First-principles data

Ga4CaSe7 (space group #31) by r2SCAN+rVV10 → me* along a 0.18 m_0, effective electron mass in the c direction 0.37 m_0, electron effective mass along b 0.56 m_0
BiRbF4 (space group #59) by r²SCAN → me* along a 1.0 m_0, electron effective mass along b 1.6 m_0, effective electron mass in the c direction 6.2 m_0
TiCaN2 (space group #33) by r²SCAN → effective electron mass in the c direction 0.45 m_0, me* along a 2.0 m_0, electron effective mass along b 3.0 m_0
AuCs2H5 (space group #107) by r²SCAN → in-plane (ab) electron effective mass 0.65 m_0, effective electron mass in the c direction 2.5 m_0
K2ZrSe3 (space group Cmcm) by r2SCAN+rVV10 → effective electron mass in the c direction 0.27 m_0, me* along a 2.0 m_0, electron effective mass along b 5.4 m_0
PuSc2Na3Te6 (space group #12) by r2SCAN+rVV10 → electron effective mass along a direction 5° from [100] 6.8 m_0, electron effective mass along b 11 m_0, electron effective mass at 5° from the normal to the ab plane 48 m_0
BeGeAs2 (space group #122) by r²SCAN → in-plane (ab) electron effective mass 0.31 m_0, effective electron mass in the c direction 0.61 m_0
Ni3NbMg2Sb3 (space group #9) by r²SCAN → electron effective mass me* at 5° to [101] 0.94 m_0, electron effective mass along b 0.96 m_0, electron effective mass me* at 5° to [10−1] 1.4 m_0
HfGeSe3 (space group #62) by r2SCAN+rVV10 → electron effective mass along b 0.19 m_0, me* along a 6.6 m_0, effective electron mass in the c direction 6.7 m_0
AuCm3O6 (space group P-1) by r²SCAN → effective electron mass along a direction 5° from [010] 0.83 m_0, electron effective mass along a direction 6° from [100] 2.5 m_0, electron effective mass at 2° from the normal to the ab plane 40 m_0
Ho2CeRb3S6 (space group #12) by r2SCAN+rVV10 → electron effective mass along b 0.67 m_0, conduction-band effective mass 4° off the bc-plane normal 0.68 m_0, electron m* at 4° relative to the c axis 0.73 m_0
PaCs3S8 (space group #121) by r2SCAN+rVV10 → in-plane (ab) electron effective mass 11 m_0, effective electron mass in the c direction 20 m_0